Calculated properties

We ran HSE on orthorhombic Mo2ZrO8 and found that its computed energy gap is 4.6 eV.
We ran r²SCAN on InPtMg(111) (F-43m) (remark: on the Mg side of (111), O next to Mg, H to Pt) and found that its activation barrier Ea for H2O(ads) dissociation calculated with the r2SCAN functional is 0.46 eV, its r²SCAN co-adsorption energy of adjacent H2O fragments is -0.95 eV and its transition-state (TS) energy for H2O splitting at the r2SCAN level is -0.355 eV.
We ran r2SCAN+rVV10 on CdSc3O (Pm-3m) and found that its calculated density is 5.09 g/cm3, its formation energy with respect to competing phases is -72 meV/atom, its cohesive energy (E_coh) is 4.92 eV/atom and its electronic density of states at the Fermi level N(EF) is 0.45 per eV per atom.
When Ni6TaZr (Pmma) is calculated with r²SCAN, the calculated density is 10.47 g/cm3, the formation energy with respect to competing phases is 9 meV/atom, the cohesive energy (E_coh) is 5.58 eV/atom and the electronic density of states at the Fermi level N(EF) is 0.42 per eV per atom.
We ran r2SCAN+rVV10 on PbPo2(211) (I4/mcm) and found that its surface energy σ is 0.4 J/m2.
When Ba16O15Se (Im-3m) is calculated with r2SCAN0, the net magnetization is 0.0 μB per atom.
When sodium replacing lead (NaPb) in orthorhombic PbO is calculated with r2SCAN+rVV10, against HSE06's band edges, the acceptor ionization energy ΔEA from the valence band edge is 0.55 eV and the deepest defect energy level (above the VBM or below the CBM, whichever is closer) is 0.55 eV.
We ran r2SCAN+rVV10 on wurtzite-stannite SnHgAg2S4(110) (remark: perhaps lowered by a distortion) and found that its surface energy σ is 0.3 J/m2.
We ran r²SCAN on CrIr2Zn (P4/mmm) and found that its E_f is -0.3 eV/atom.
When palmierite-type Sr3P2O8 is calculated with HSE, the computed energy gap is 7.4 eV.
We ran an optimally tuned hybrid (PBE-based, with a spin-orbit correction) on SnGa4O8 (C2/m) and found that its computed difference between the minimum direct gap and the fundamental gap with the optimally tuned hybrid functional is 0.04 eV.
When In8Ag (I4/mmm) is calculated with GGA-PBEsol, the E_f is 0.0 eV/atom.